Simulation summary

Formula; Method; Shortest adatom–Ir bond length at the saddle point of the hop with the lowest activation energy [Å]; Adatom height at the transition state of the easiest hop, relative to the clean surface's outermost atom [Å]; Bader charge at the transition state of the lowest-barrier hop [e]; Adatom local spin magnetic moment, magnitude, by Hirshfeld analysis at the saddle of the minimum-barrier hop [μB]
single Ni atom adsorbed on Ir(111) at a biaxial strain of −3%; r²SCAN+rVV10; 2.36; 1.95; 0.37; 0.93